Computed values

A two-dimensional structure of ordered GaTe₀.₅Se₀.₅ (+2% uniaxial strain in its plane, at right angles to a shortest lattice vector, other dimensions held) was studied in r2SCAN, where its lowest q = 0 optical phonon frequency ν_opt (minus sign if imaginary) equals 48.80 cm-1.
wurtzite CdSe (+2.25% shear strain between [11-20] and [1-100]) was studied in LDA, where its lowest q = 0 optical phonon frequency ν_opt (minus sign if imaginary) equals 32.90 cm-1.
beta-CuCl was studied in PBEsol, where its lowest q = 0 optical phonon frequency ν_opt (minus sign if imaginary) equals 35.33 cm-1.
MoSSe [P-3m1] was studied in LDA, where its lowest q = 0 optical phonon frequency ν_opt (minus sign if imaginary) equals 31.70 cm-1.
Within Tersoff (force field), ordered Si₀.₁₂₅Ge₀.₈₇₅ [P-43m] (-2% biaxial strain in the (110) plane) is found to have a lowest q = 0 optical phonon frequency ν_opt (minus sign if imaginary) of 155.3 cm-1.
Within PBEsol, HfSiC₂ [P3m1] is found to have a lowest q = 0 optical phonon frequency ν_opt (minus sign if imaginary) of 28.03 cm-1.
rutile SnO2 [P42/mnm] (+0.8% uniaxial strain along [001]) was studied in optB88-vdW, where its lowest q = 0 optical phonon frequency ν_opt (minus sign if imaginary) equals -74.38 cm-1.
TiSiC₂ [R3m] was studied in MACE-MPA-0 (machine-learned potential), where its lowest q = 0 optical phonon frequency ν_opt (minus sign if imaginary) equals 137.2 cm-1.
Within PBE, MoCoSi₂ [P4/mmm] is found to have a lowest q = 0 optical phonon frequency ν_opt (minus sign if imaginary) of 125.9 cm-1.
BAlAsBi [P3m1] was studied in SevenNet-l3i5 (machine-learned potential), where its lowest q = 0 optical phonon frequency ν_opt (minus sign if imaginary) equals 68.30 cm-1.
Within Stillinger-Weber (force field), a two-dimensional structure of ordered MoTe₁.₅S₀.₅ (+1.2% biaxial strain in its plane) is found to have a lowest q = 0 optical phonon frequency ν_opt (minus sign if imaginary) of 92.20 cm-1.
ordered GaP₀.₂As₀.₄Sb₀.₄ [R3m] was studied in PET-OMAD-S (machine-learned potential), where its lowest q = 0 optical phonon frequency ν_opt (minus sign if imaginary) equals 35.68 cm-1.
InAlAsSb [Pmm2] was studied in PBEsol, where its lowest q = 0 optical phonon frequency ν_opt (minus sign if imaginary) equals 53.94 cm-1.
AlB2-type HfB₂ (-1.6% uniaxial strain along [0001]) was studied in PBEsol, where its lowest q = 0 optical phonon frequency ν_opt (minus sign if imaginary) equals 463.4 cm-1.
Within MACE-MPA-0 (machine-learned potential), In5GaAs6 [P-4m2] (at 0.5 GPa) is found to have a lowest q = 0 optical phonon frequency ν_opt (minus sign if imaginary) of 39.25 cm-1.
Within PET-OMat-S (machine-learned potential), LaAg₂ [P6/mmm] (on the lattice of LaCu2) is found to have a lowest q = 0 optical phonon frequency ν_opt (minus sign if imaginary) of 39.99 cm-1.
Within PBE, BaS₂ [C2/c] (+6.75% shear strain between [100] and [010]) is found to have a lowest q = 0 optical phonon frequency ν_opt (minus sign if imaginary) of 64.48 cm-1.
ordered Mg₀.₅Zn₀.₅Se [P3m1] (+1.6% biaxial strain in the (0001) plane) was studied in PBEsol, where its lowest q = 0 optical phonon frequency ν_opt (minus sign if imaginary) equals 50.72 cm-1 and its direction-averaged optical dielectric constant equals 6.015.
VMn2Sn [Ama2] was studied in MACE-MPA-0 (machine-learned potential), where its lowest q = 0 optical phonon frequency ν_opt (minus sign if imaginary) equals 27.13 cm-1.
CoRuAl2 [P4/mmm] was studied in PBEsol, where its lowest q = 0 optical phonon frequency ν_opt (minus sign if imaginary) equals 182.4 cm-1.
Within PBE, LaNiAl3 [I4mm] is found to have a lowest q = 0 optical phonon frequency ν_opt (minus sign if imaginary) of 98.26 cm-1.
Pd2CuAg [C2/m] was studied in EAM (force field), where its lowest q = 0 optical phonon frequency ν_opt (minus sign if imaginary) equals 82.46 cm-1.
t-Te (+1.5% biaxial strain in the (10-10) plane) was studied in MS2, where its lowest q = 0 optical phonon frequency ν_opt (minus sign if imaginary) equals 83.06 cm-1.
Within MACE-MPA-0 (machine-learned potential), ScIn₂GaO₆ [R3] is found to have a lowest q = 0 optical phonon frequency ν_opt (minus sign if imaginary) of 134.0 cm-1.
ordered Ge₀.₂₅Si₀.₇₅ [P-4m2] (-1.5% biaxial strain in the (100) plane) was studied in MACE-MPA-0 (machine-learned potential), where its lowest q = 0 optical phonon frequency ν_opt (minus sign if imaginary) equals 130.6 cm-1.
Ba₄GeBr₄ [P-43m] was studied in PBE, where its lowest q = 0 optical phonon frequency ν_opt (minus sign if imaginary) equals 30.73 cm-1.
Within PET-OMat-S (machine-learned potential), Sb₂S₂Te [I4/mmm] is found to have a lowest q = 0 optical phonon frequency ν_opt (minus sign if imaginary) of -72.57 cm-1.
hexagonal-diamond Ge (-2.4% biaxial strain in the (0001) plane) was studied in PBE, where its lowest q = 0 optical phonon frequency ν_opt (minus sign if imaginary) equals 51.65 cm-1.
Within PBEsol, tetragonal perovskite BaTiO₃ (+1.5% biaxial strain in the (001) plane) is found to have a lowest q = 0 optical phonon frequency ν_opt (minus sign if imaginary) of -212.8 cm-1, a direction-averaged optical dielectric constant of 6.475 and a direction-averaged n(0) of 2.545. In the lab, unstrained BaTiO3 (P4mm) shows an electronic permittivity of 5.76 (square of refractive index) and a refractive index of 2.365 (at 546 nm).
Within LDA, Li₃Au [Fm-3m] is found to have a lowest q = 0 optical phonon frequency ν_opt (minus sign if imaginary) of 205.8 cm-1.
Within PET-MAD-S 1.6 (machine-learned potential), cubic perovskite PbSnO3 [Pm-3m] is found to have a lowest q = 0 optical phonon frequency ν_opt (minus sign if imaginary) of -112.4 cm-1.
W₂NbC₃ [Immm] was studied in PET-OMAD-S (machine-learned potential), where its lowest q = 0 optical phonon frequency ν_opt (minus sign if imaginary) equals 67.05 cm-1.